Calculated properties

Task: estimate the RPBE on r²SCAN geometries result for Irᵢ diffusion in Ti₂N (space group #136) (remark: not checked against measurements; a lower, disordered structure isn't counted).
Answer: migration barrier E_m (∥ [001]) 0.46 eV, migration energy for three-dimensional diffusion 1.90 eV and transition-state solution energy of Ir, highest saddle, vs. elemental bulk Ir 4.33 eV

Q: What does HSE06 ΔSCF on r²SCAN+rVV10 geometries give for a C atom (bonded to 3 H and N; C-N 1.46 Å; one of 2 alike) of intact adsorbed SiMe2(NMe2)2 on bare monoclinic HfO2(001) (coverage 0.95 per nm²) (remark: its lab check passed, but had no case like this; the surface is metastable, as it has a lower form; a bond of the surface opens)?
A: The binding energy E_b of the carbon 1s level with respect to the vacuum level of the surface without adsorbates (calibrated to one measured line) is 291.27 eV.

Q: What does r²SCAN molecular dynamics give for the recoil ejection of GeBr from the surface of surface formed when 1.6 Br atoms per nm² are added to clean Ge(100) with p(2×2) dimer buckling (kick along the outward normal to the group GeBr as a whole, which has 3 Ge-Ge bonds to the surface and whose Ge lies 2.18 Å below the highest atom, 1.28 nm² cell at 0 K) (remark: this method missed its lab check on differences between elements' cohesive energies; the threshold for a recoil of one of its atoms alone could be quite different)?
A: The minimum recoil kinetic energy needed to escape the surface is 6.60 eV and the ratio of threshold recoil energy to frozen-atom removal energy is 1.43.

Q: What does rev-vdW-DF2//r²SCAN+rVV10 give for the reaction Zn(C2H5)2(g) → ZnC2H5* + C2H5* (dissociative adsorption) at the two atoms of one dimer (bare As and bare As) on clean InAs(001)-β2(2×4) (the dimer is a top one, 2.96 nm² cell) (remark: r2SCAN+rVV10 missed its lab check on barriers; a lower path may exist)?
A: The forward reaction barrier from the adsorbed state is 1.41 eV, the TS energy vs. separated reactants is 0.84 eV, the reverse reaction barrier is 2.01 eV and the overall energy barrier (largest rise from any state to a later one) is 1.41 eV.

Task: estimate the r²SCAN with half a core hole result for an O atom (neighbours Ga at 1.84 Å (which has 4 O), Ga at 1.87 Å (4 O), Zn at 1.95 Å (4 O)) in amorphous Ga-Zn oxide (Ga:Zn = 1:1) (defect-free, quenched sample 2, 1 eV broadening, energy scale calibrated to ZnO's measured peak) (remark: not checked against measurements; a learned potential made the glass).
Answer: σ_peak (O K-edge absorption, 1st of 3 peaks) 1.09 Mb, oxygen K-edge photoabsorption cross section at peak 2 of 3 1.11 Mb and O K-edge XAS peak height (absolute cross section, 3rd of 3 peaks) 1.12 Mb

Task: estimate the HISS result for an O vacancy with added N near the Al₂O₃/GaN(0001) interface (0.8 Å into the amorphous Al2O3 from interface 1, the Ga face, (0001), of GaN against Al2O3) (remark: one site in one model; a lower structure may be missing; not checked against measurements).
Answer: ΔE(passivation) with N₂ molecules as the source or sink of atoms, for ε_F at midgap in GaN (negative values exothermic) 0.19 eV and defect passivation reaction energy from NH₃ evolving 3/2 H₂, exothermic negative, E_F at midgap of GaN 1.42 eV

Q: What does r²SCAN+rVV10 give for TiO₂:Ga,W (α-PbO₂ type, 2 Ga_Ti + 1 W_Ti per 16 f.u.) (lowest arrangement found, stress-free, space group P1) (remark: not checked against measurements; the α-PbO2-type cell's phonons weren't tested)?
A: The ⟨W–X⟩ bond length is 1.898 Å, the effective coordination number of W is 5.6, the ⟨Ti–X⟩ bond length is 1.937 Å, the effective coordination number of Ti is 5.5, the ⟨Ga–X⟩ bond length is 1.973 Å and the effective coordination number of Ga is 5.8.

Task: estimate the DD-RSH-CAM result for a calcium-for-zinc substitution (CaZn) in ordered Mg₀.₂₅Zn₀.₇₅Se (space group #215) (an ordered alloy).
Answer: shortest Ca–Se separation, defect charge +2 2.76 Å, Ca off-site displacement, q = +2 1.85 Å, shortest Ca–Se separation, defect charge 0 2.74 Å and Ca off-site displacement, q = 0 0.02 Å

Q: What does ωB97M-V/C-PCM//B3LYP-D4 give for the aqueous oxidation of the Ge-H bond of GeH(GeH3)(OH)-H (a cluster model of germanium) by HO2⁻ (3 further explicit waters, etchant at 1 mol/L, an alternative to the lowest path found, one-step oxidation) (remark: this method missed its lab check; probably too high, as this functional overestimates saddles with a long O-O bond; ωB97M-V's barriers for Ge and SiGe are far above those from measured etch rates)?
A: The ΔG‡(25 °C, largest rise from reactants or any earlier minimum) is 101.4 kJ mol⁻¹.

Q: What does G0W0@ωB97X-D3(BJ)//ωB97X-D3(BJ) give for gaseous HfCl3(acac) (name: (acetylacetonato)trichlorohafnium) (remark: not checked against measurements)?
A: The IE of occupied level 7, numbered from the top with degenerate levels merged is 12.3 eV, the IE of occupied level 8, numbered from the top with degenerate levels merged is 12.4 eV, the IE of occupied level 9, numbered from the top with degenerate levels merged is 12.7 eV, the IE of occupied level 10, numbered from the top with degenerate levels merged is 13.0 eV, the IE of occupied level 11, numbered from the top with degenerate levels merged is 13.7 eV and the IE of occupied level 12, numbered from the top with degenerate levels merged is 14.2 eV.

Q: What does r²SCAN+rVV10 give for F-adsorbed Si(111) (θ = 10.4 F/nm², clean starting surface: 2×2 with adatoms and rest atoms) (1.53 nm² cell) (remark: a rebuilt layer, which a real surface needn't reach; this method missed its lab check on level shifts)?
A: The vacuum level offset between the modified and unmodified surfaces (modified minus unmodified), referenced to the bulk-like region of the slab is 1.52 eV.

Task: estimate the r2SCAN meta-GGA result for in-plane migration of the substitutional Ge plus Al-site vacancy pair along the Σ3 (112)[11̄0] symmetric tilt boundary of IrAl with the CsCl structure (remark: not checked against measurements).
Answer: [11̄0] migration barrier 2.49 eV, [111̄] migration barrier 3.08 eV, excess migration barrier over bulk for the easiest direction -0.13 eV and migration barrier in the easiest direction minus the bulk's, plus the segregation energy -0.45 eV

Task: estimate the HSE06 on r²SCAN geometries result for an H atom (neighbours Zn at 1.60 Å (which has 4 O), Zn at 1.97 Å (4 O); nearest O at 2.40 and 2.69 Å) at interstitial H (charge -1; as H on metal; nearest metals Zn at 1.6 Å, Zn at 2.0 Å, Zn at 2.4 Å, Ga at 2.5 Å and Ga at 2.9 Å) in amorphous Ga-Zn-O with Ga:Zn = 1:2 (remark: such values missed their lab check, which had only other elements; a learned potential made the glass; usually not the lowest form at this charge; includes a lasting rearrangement of the glass).
Answer: ²H C_Q 0.056 MHz and asymmetry η_Q of the quadrupole coupling tensor 0.33

Task: estimate the r²SCAN on HSE06 geometries result for a complex of an indium-for-gallium substitution and a zinc-for-gallium substitution (InGa–ZnGa) in hexagonal GaN (charge 0, spin 1/2, about Cs symmetry, nucleus: In with 4 N at 2.10 to 2.12 Å, part of the defect, 5.0 Å from the atom with the most spin) (remark: the isotropic part lacks core polarization).
Answer: isotropic part of the ¹¹⁵In hyperfine interaction -87.9 MHz and ¹¹⁵In dipolar hyperfine coupling T (A∥ = A_iso + 2T) 7.25 MHz

Task: estimate the r2SCAN meta-GGA result for a Zn atom (bonded to 3 O; 3.61 Å from the defect) at an O vacancy (charge 0; the missing O was bonded to 4 Zn; nearest metals Zn at 1.6 Å, Zn at 1.7 Å, Zn at 1.7 Å, Zn at 2.0 Å and Zn at 3.1 Å) in amorphous Ga-Zn-O with Ga:Zn = 1:5 (remark: not checked against measurements; a learned potential made the glass; with the core hole its sign may differ).
Answer: Zn 1s binding energy shift without final-state effects, relative to the Zn average in the defect-free film 0.81 eV and Zn 1s binding energy shift in the initial-state approximation, relative to the same atom without the defect 0.01 eV

Q: What does ωB97M-V//ωB97X-D3(BJ) give for gaseous Mg(Me-amd) (name: (N,N'-dimethylacetamidinato)magnesium) (remark: not checked against measurements)?
A: The AEA is 0.55 eV.

Task: estimate the r²SCAN on r²SCAN+rVV10 geometries result for a C atom (in C6H18AlN3; bonded to 3 H and N; C-N 1.46 Å; one of 4 alike) of reacted Al(NMe2)3 (inserted into a surface Ge-Si bond) on Si0.5Ge0.5(100)-(2×1), with one H on each dimer atom (coverage 0.82 per nm²) (remark: one random arrangement of the alloy; other products may be lower).
Answer: initial-state Bader charge of C (no core hole) 0.29 e, Bader charge on C in the core-hole state, including the charge of the hole -0.77 e, ΔN_Bader of the adsorbate (core-hole state minus ground state, overestimates charge transfer) 0.14 and range of initial-state C 1s core-level shifts among like atoms (max − min) 0.10 eV

Q: What does HSE06 hybrid DFT give for the Si3≡C• center with its central C replaced by As near the polar-face 4H-SiC/SiO₂ interface (1.0 Å into the 4H-SiC from interface 2, the C face, (000-1), of 4H-SiC against SiO2) (remark: one site in one model)?
A: The net spin moment, q = 0 is 0.00 Bohr magnetons, the nearest-neighbor distance of the As atom, to Si, charge state 0 is 2.259 Å and the IAO partial charge on As (charge state 0) is -0.24 e.

Q: What does HSE06 hybrid DFT give for P on Al's site in Al2SbAs (space group P-4m2) (an ordered alloy)?
A: The emission linewidth at 300 K for hole capture by the 0 charge state is 0.24 eV.

Q: What does harmonic transition-state theory on rev-vdW-DF2 give for c-[CCH₂CHCHCCHCHCH]* + O* → c-[CCHCHCHCCHCHCH]* + OH* on Rh(100) (remark: this method missed its lab check on barriers)?
A: The log10 of the site-normalized forward rate constant in s⁻¹ at unit coverages, 200 °C is 4.1, the log10 of the site-normalized forward rate constant in s⁻¹ at unit coverages, 300 °C is 5.7, the log10 of the site-normalized forward rate constant in s⁻¹ at unit coverages, 400 °C is 6.8 and the log10 of the reverse reaction rate per site in s⁻¹ at unit coverages and 300 °C is 4.3.

Q: What does r2SCAN meta-GGA give for interstitial O near the interface of ZrO₂/SiO₂ on Si(001) (1.5 Å into the amorphous SiO2 from interface 3, the second interface of SiO2 with ZrO2, bonded to 1 O + 1 Si at charge 0, bonded to 2 Si at charge -2) (remark: one site in one model; not converged with the cell's size; the same calculation in HSE06 missed its lab check)?
A: The Hubbard U of the defect level, U_eff, with q = -1 as the middle charge state is -0.66 eV.

Task: estimate the r2SCAN meta-GGA result for a cerium-for-aluminum substitution (CeAl) in ordered Ga₀.₁₂₅Al₀.₈₇₅N (space group #8) (an ordered alloy, on the 4b site with 4 N neighbours at a mean 1.89 Å).
Answer: net atomic charge of Ce from Bader analysis, defect charge state +1 2.04 e, net atomic charge of Ce from Bader analysis, defect charge state 0 1.78 e and net atomic charge of Ce from Bader analysis, defect charge state -1 1.45 e

Task: estimate the rev-vdW-DF2 result for the reaction Hf(MeCp)(NH)* → Hf(MeCp)* + NH* on Hf/N-terminated HfN(100).
Answer: breaking Hf-N bond distance at the TS 3.21 Å, modulus of the imaginary harmonic frequency of the transition structure on a rigid slab 82 cm^-1, net adsorbate charge at the transition state from Bader analysis -0.70 e and ZPE difference between transition state and initial state 0.00 eV

Task: estimate the RPBE//r²SCAN+rVV10 result for the reaction La(NMe2)* + Cl* + HNMe2(g) → La(NMe2)2* + HCl(g) at a top La atom (originally bonded to 8 Cl) on LaCl₃(101̄0) surface (1.96 nm² cell) (remark: not checked against measurements).
Answer: ΔE_uptake of the ligand 1.87 eV